With PET-OMAD-S (machine-learned potential), we obtain for the indium gallium nitride In3Ga2N5 (space group C2/m, No. 12) a formation energy of 0.07 eV per atom.
Calculations on the strontium barium titanium oxide SrBa3Ti4O12 (space group Amm2, No. 38) (in the SrPb3Ti4O12 lattice) with HSE12 yield a calculated band gap E_g of 3.84 eV.
With PBEsol, we obtain for intermetallic Nb2Co2In (space group P4/mbm, No. 127) an average DOS within approximately ±0.2 eV of the Fermi level of 0.727 states/eV per atom.
With BEEF-vdW, we obtain for Sc5AsBi4 (space group Immm) an average DOS within approximately ±0.2 eV of the Fermi level of 0.215 states/eV per atom.
With rVV10, we obtain for CSe2 (space group P4_2/mnm, No. 136) a V/N of 29.4 Å3/atom.
With PET-OMat-S (machine-learned potential), we obtain for MoIrCuAl5 (space group P3m1) a Voigt–Reuss–Hill shear modulus of 43.98 GPa, a Young's modulus (Voigt–Reuss–Hill average) of 118.8 GPa, a C11 of 196.1 GPa, a C12 of 113.8 GPa, a C13 of 83.99 GPa and a C33 of 242.8 GPa.
Calculations on SnAu (space group Pm-3m) with PBEsol yield a formation energy of -0.06 eV per atom. Experiment gives SnAu (hexagonal, P63/mmc) a formation enthalpy of -30.5 kJ/mol (298 K).
With HSE06, we obtain for AlTi2CN2 (space group I4mm, No. 107) (at 8 GPa) an average DOS within approximately ±0.4 eV of the Fermi level of 0.180 states/eV per atom.
Calculations on BaLi4Sb2 (space group R-3m) (+6.75% shear strain between [0001] and [11-20]) with evGW0@r2SCAN yield a calculated direct gap E_g,dir of 1.921 eV and a median ħω of optical transitions of 4.201 eV.
With HSE06, we obtain for NiAs-type ScTe (space group P6_3/mmc, No. 194) (-0.8% axial strain in the [11-20] direction) a calculated band gap E_g of 0.00 eV.
Calculations on intermetallic Pd2Cu2Ag3 (space group Cm, No. 8) with r²SCAN yield a V/N of 15.0 Å3/atom.
With PBEsol, we obtain for intermetallic ScAu6Zn (space group Cm, No. 8) a formation energy of -0.33 eV per atom.